Computed values

DD-r2SCANH with spin-orbit coupling gives BaGe7P10 (#1) an offset of the lowest direct gap above the band gap computed with DD-r²SCANH of 0.23 eV.
DD-r2SCANH with spin-orbit coupling gives Ca4ZnO5 (#79) an offset of the lowest direct gap above the band gap computed with DD-r²SCANH of 0.04 eV.
DD-r2SCANH with spin-orbit coupling predicts that Zn4O(AsO4)2 (P21/c) has an offset of the lowest direct gap above the band gap computed with DD-r²SCANH of 0.00 eV.
DD-r2SCANH with spin-orbit coupling predicts that CuAlTeS (#9) has an offset of the lowest direct gap above the band gap computed with DD-r²SCANH of 0.00 eV.
DD-r2SCANH with spin-orbit coupling gives CuGaTeSe (Cc) an offset of the lowest direct gap above the band gap computed with DD-r²SCANH of 0.00 eV.
DD-r2SCANH with spin-orbit coupling gives Sc3Ga5O12 (#8) an offset of the lowest direct gap above the band gap computed with DD-r²SCANH of 0.00 eV.
DD-r2SCANH with spin-orbit coupling predicts that hexagonal zinc telluride (#186) has an offset of the lowest direct gap above the band gap computed with DD-r²SCANH of 0.00 eV.
DD-r2SCANH with spin-orbit coupling gives La3B2N5 (#14) an offset of the lowest direct gap above the band gap computed with DD-r²SCANH of 0.08 eV.